1. Cu at the Σ5 (310)[001] symmetric tilt grain boundary in bcc Mo, taking the place of molybdenum atoms, 3.19 solute atoms per square nanometre: r2SCAN meta-GGA (remark: the solute changed the boundary's structure) nearest-neighbour Cu–Mo spacing (minimum) 2.50 angstrom, copper solute charge by Bader partitioning -0.57 e, grain boundary expansion relative to the clean boundary, measured along the boundary normal -0.13 angstrom